{"compound": "ordered VI0.25Br1.75", "space_group": "P3m1", "method": "MACE-MPA-0+D3(BJ) (machine-learned potential)", "remark": "not the ground state", "enthalpy of formation [eV/atom]": -0.98}